First-principles data

the gas-phase dissociative ionization e⁻ + Mo(O)Me → MoMe⁺ + O + 2 e⁻ was studied in B2GP-PLYP-D3(BJ)//ωB97X-D3(BJ) (remark: not checked against measurements), where its thermodynamic threshold (T = 0 K) equals 13.48 eV.

Within transition-state theory on RPBE with r2SCAN+rVV10's prefactor, a single Au adatom on Au(111) under 1.5% biaxial compressive strain (remark: not checked against measurements; only a scale, as the barrier is under 3 kT) is found to have a surface-diffusion hop rate per path, lowest-barrier direction, 250 °C of 1.5e+11 s⁻¹ and a surface-diffusion hop rate per path, lowest-barrier direction, 400 °C of 2.4e+11 s⁻¹.

Within r2SCAN+rVV10//rev-vdW-DF2, the reaction Mo(PhEt)2* → Mo(cyclo[C(CHCH3)CHCHCHCHCH])(PhEt)* + H* on Mo(110) precovered with 4.6 CN per nm² (1.75 nm² cell, PhEt: ethylbenzene) (remark: the same calculation in rev-vdW-DF2 missed its lab check on clean surfaces' barriers; any barrier to entering the layer is left out) is found to have an apparent activation energy relative to the gas-phase reactant of -1.48 eV.

the gas-phase dissociation TaF3Cl2⁺ → TaF2Cl2⁺ + F was studied in ωB97M-V//ωB97X-D3(BJ) (remark: not checked against measurements), where its ΔE_diss(0 K) equals 2.15 eV.

the gas-phase ligand exchange MoH2Cp2 + AlI3 → MoHCp2I + AlHI2 was studied in PBE0-D3(BJ)//ωB97X-D3(BJ) (remark: not checked against measurements; the saddle lies below the separated products), where its activation enthalpy at 298 K relative to the separated reactants on the singlet surface equals 9.8 kJ/mol.

the reaction NH* + O* → OH* + N* on Ru/Si-terminated CsCl-type RuSi(110) was studied in r2SCAN+rVV10//rev-vdW-DF2 (remark: the same calculation in rev-vdW-DF2 missed its lab check), where its Ea relative to separately adsorbed reactants equals 1.45 eV.

a neutral Co atom interacting with a neutral Tc atom in vacuum (lowest electronic state found, the interaction energy over the bare nuclei's repulsion) was studied in scalar-relativistic r2SCAN (remark: not checked against measurements), where its φ(r = 0.25 Å) equals 0.175, its φ(r = 0.3 Å) equals 0.135, its φ(r = 0.35 Å) equals 0.106, its φ(r = 0.4 Å) equals 0.0840, its φ(r = 0.45 Å) equals 0.0673 and its φ(r = 0.5 Å) equals 0.0547.

the first saddle point along the reaction coordinate for In–P cleavage by HF2⁻ in water (InP modeled as an In(OH)2(H2O)-PH2 cluster) (3 further explicit waters, etchant at 1 mol/L, a path on which the metal first binds the new group; at this point: In-F forms) was studied in ωB97M-V/SMD//B3LYP-D4, where its In-P Wiberg bond order (bond to the leaving group) equals 0.94, its IAO charge on the central In atom equals 1.36 e, its q_IAO(leaving P) equals -0.24 e and its Wiberg bond index of the forming In–F bond equals 0.13.

the gas-phase reaction BMe3 → BMe2 + Me was studied in ωB97M(2)//PBE0-D3(BJ) (remark: not checked against measurements), where its BDE at 298 K equals 437.4 kJ/mol.

Within optB88-vdW//rev-vdW-DF2, CH3CH2CH2_ads on rhodium (211) (remark: the same calculation in rev-vdW-DF2 missed its lab check) is found to have an E_form using CH4 gas and H2 gas as references of 1.11 eV.

The removal of one surface atom as SiF2(g) on bare buckled-dimer Si(100), p(2×2) cell, following HF adsorption to 6.8 × 10¹⁴ molecules cm⁻² (1.18 nm² cell) was studied in r2SCAN+rVV10 (remark: not checked against measurements; a rebuilt layer, which a real surface needn't reach; an upper bound), where its minimum removal energy over the sites sampled, any ligands coming from the surface equals 2.40 eV.

Sn replacing Se in zinc-blende ZnSe [No. 216] was studied in r2SCAN with HSE06 band edges (remark: may be too deep), where its no-phonon line energy for electron trapping by the defect in charge state +1 equals 1.49 eV, its E_rel (e⁻ capture at q = +1) equals 0.50 eV, its ⟨ħω⟩ (e⁻ capture, initial q = +1) equals 16 meV, its Huang–Rhys factor S (lower bound, electron capture, q = +1) equals 30.7, its classical NMP barrier (e⁻ capture, initial charge state +1) equals 0.50 eV and its FWHM at 300 K of the luminescence from electron capture by a centre of charge +1 equals 0.38 eV.

antipolar orthorhombic (Pbca) ZrO2 with Mg on 9.38% of the cation sites and compensating vacancies on 4.69% of the O sites (stress-free, one quasi-random Zr29Mg3O61 cell) was studied in r2SCAN+rVV10 (remark: not checked against measurements; a more distorted form of the stress-free polar phase is lower), where its relative energy with respect to the ferroelectric Pca2_1 phase equals -15.5 meV per formula unit.

Within r2SCAN-D4/SMD//B3LYP-D4, the oxidation of the Si–Ge bond in the SiGe cluster model SiH2(GeH3)-GeH3 by H2SO5 in aqueous solution (3 further explicit waters, etchant at 1 mol/L, its parts already together, one-step oxidation) (remark: this method missed its lab check) is found to have a ΔG(separated reactants → reactant complex) at 25 °C of 31.9 kJ/mol, a Gibbs energy of the transition state relative to the separated reactants (Si-O forms, Ge-O forms, Si-Ge breaks, O-O breaks and 2 H transfers, 25 °C) of 82.9 kJ/mol and a Gibbs energy ΔG of the post-reactive complex relative to the reactants at infinite separation (25 °C) of -403.5 kJ/mol.

Within DFT (LDA), wurtzite-type AlN with magnesium substituted on 16.7% and hafnium on 16.7% of the cation sites ((0001) film at -1% biaxial strain, one quasi-random Al32Mg8Hf8N48 cell, single domain) (remark: the same calculation in r2SCAN+rVV10 missed its lab check) is found to have a d33,f along the film normal of 9.17 pm/V.

Within r2SCAN + Landauer transport, the (103) symmetric tilt boundary with tilt axis [010] in C11b MoSi2 (remark: this method missed its lab check on pure metals' clean boundaries; sensitive to the cell, as the crystal has few channels) is found to have a specific resistance of 8.37 fΩ m², a R̄ of 53.6 % and an area-normalised Landauer conductance, G/A of 0.06404 ×10¹⁵ S/m².

Within r2SCAN-D4//ωB97X-D3(BJ), the gas-phase dissociative electron attachment e⁻ + TaCl5(NMe3) → TaCl4(NMe3)⁻ + Cl (remark: not checked against measurements) is found to have a thermodynamic threshold (T = 0 K) of 2.26 eV.

ring-closed C(C(C)(CH))CHCHC(CH2)CHCH adsorbed on ruthenium (0001) was studied in rev-vdW-DF2, where its shortest C-Ru distance (adsorbate C, surface Ru) equals 1.99 angstrom and its longest C-C bond length in the adsorbate equals 1.48 angstrom.

Within r2SCAN ΔSCF on r2SCAN+rVV10 geometries, a surface In atom (bonded to 4 O, and to Cl of the adsorbate; 1.3 Å below the adsorbate-free surface's top heavy atom) beside reacted SiMe3Cl (split into C3H9Si (on O) and Cl (on In)) on amorphous InGaZnO4 with 6.9 OH per nm² (coverage 0.86 per nm²) (remark: its lab check passed, but had no case like this; one small patch, and a learned potential made the glass; the surface is metastable, as it has a lower form; other products may be lower) is found to have an In 3d5/2 CLS relative to the substrate component of 0.73 eV, an In 3d5/2 CLS in the initial-state approximation, relative to the substrate peak of 0.53 eV and an In 3d5/2 XPS shift due to final-state effects, measured from the substrate's own peak of 0.20 eV.

Within transition-state theory on optB88-vdW//r2SCAN+rVV10, the reaction O-H* + MoCl5 → O-MoCl4* + HCl at a full inhibitor layer of aniline (bound by aniline + OH* → C6H6N* + H2O; 4.2 per nm²) on amorphous HfO2 with 6.7 OH per nm² (1.19 nm² cell, gas at 10 Pa) (remark: not checked against measurements; one patch of a glass that a learned potential made; the adsorbed precursor is ionized, so this holds only at about one per cell; with estimated vibrations) is found to have a lg(k/s⁻¹) for the reaction starting from the adsorbed state, 400 °C of -9.1.

Within DFT-PBEsol, rock-salt MgO ((001) film clamped to the lattice of TiN, space group Fm-3m) (remark: not checked against measurements; functionals give different space groups) is found to have a strain energy relative to the unstrained cell of 0.1 meV per formula unit, a mean biaxial stress (negative if compressive) of -0.6 GPa and an epitaxial strain (biaxial, positive if tensile) of -0.16 %.

Within r2SCAN+rVV10, the removal of one surface atom as CuO(g) on O-covered Cu(111) at a coverage of 1.5 O atoms/nm², starting from the clean surface (0.66 nm² cell) (remark: not checked against measurements; an upper bound) is found to have a minimum removal energy over the sites sampled, any ligands coming from the surface of 6.44 eV.

polar orthorhombic (Pca21) HfO2 with Ce on 9.38% of the cation sites (stress-free, one quasi-random Hf29Ce3O64 cell, uniform polarization reversal with oxygen crossing the cation planes, through Pbcm) was studied in r2SCAN+rVV10 (remark: this method missed its lab check; real films switch at far lower fields), where its homogeneous-switching coercive field from the path's steepest slope, forward equals 16.8 MV/cm and its intrinsic coercive field from the maximum slope of the switching path, backward equals 16.7 MV/cm.

Interstitial O in Ru2Al3 [I4/mmm] (most stable site, O taken from O2 gas) was studied in r2SCAN+rVV10 on rescaled r2SCAN geometries (remark: not checked against measurements), where its solution energy without ZPE correction equals -1.26 eV and its ΔE_sol (with r2SCAN ZPE correction) equals -1.22 eV.